First-principles data

| crystal | symmetry | case | functional | remark | result |
|---|---|---|---|---|---|
| BeHF | I212121 | -3% biaxial strain in the (100) plane | rVV10 | - | calculated E_g 6.57 eV |
| MgHg4Te5 | R3m | - | LDA | - | calculated E_g 0.00 eV |
| Ba2LuO5Y | #1 | - | r²SCAN+D3(BJ)-ATM | doubtful | harmonic mean of the directional hole effective masses 0.965 m₀ |
| Mo3Ti | #123 | - | AM05+SOC | - | electronic density of states near the Fermi level (within about 0.2 eV) 0.821 states/eV per atom |
| FeIrSi2 | #123 | - | HSE06 | - | volume 11.7 A^3/atom |
| BrF2Na | #194 | - | r2SCAN | - | a 3.765 angstrom; c 11.78 angstrom; mass density 3.235 g/cc; nearest-neighbor distance averaged over all atoms 2.088 angstrom; minimum first-shell distance around F 1.992 angstrom; longest F bond length in the first coordination shell 1.992 angstrom |
| Ta2WMo | P4mm | - | HSE06 | without LO-TO splitting | maximum zone-center phonon frequency (no LO-TO splitting) 257 cm-1 |
| V3W5 | Im-3m | -0.75% biaxial strain in the (110) plane | PET-OMat-S (machine-learned potential) | - | volume 15.0 A^3/atom |
| AuLi3 | #221 | - | HISS | without LO-TO splitting | maximum zone-center phonon frequency (no LO-TO splitting) 408 cm-1 |
| BaGa2Pd2Y | #164 | - | optB88-vdW | - | formation energy per atom -0.80 eV per atom |
| Br2CdCl2Li2 | #65 | at the lattice parameters of Li2MgCl2Br2 | r2SCAN | - | frequency of the lowest Γ-point optical mode (negative values denote imaginary frequencies) 69.91 cm-1; mean electronic dielectric constant ε_∞ 3.375; directionally averaged long-wavelength refractive index 1.837 |
| Ta2TiN3 | P-62c | - | LAK | - | volume 11.4 A^3/atom |